formula, space group, case, theory, remark, work function φ [eV]
Co2HfSi2, I4/mmm, "(100)-oriented surface, 7.4 Å film", SCAN, -, 4.68
SrCdSi3, I4mm, "(100) surface, 7.0 Å film", DFT-PBE, -, 3.56
SnTi2, P63/mmc, "(11-20)-oriented surface, 4.7 Å film", DFT-PBEsol, -, 4.31
orthorhombic Ag3Sn, -, "(100)-oriented surface, 4.8 Å film", DFT-r2SCAN, doubtful, 4.44
molybdenum disilicide, -, "(100)-oriented film, about 8 Å thick", DFT-r2SCAN, -, 4.84
B2CoFe2Ni, Fmm2, "(110)-oriented surface, 5.3 Å film", DFT-r2SCAN, -, 4.31
HfSTe, P3m1, "two-dimensional structure, 1 layer", vdW-DF-C09, -, 4.79
tungsten dinitride, P-6m2, "(11-20)-oriented surface, 4.3 Å film", HSEsol, -, 3.91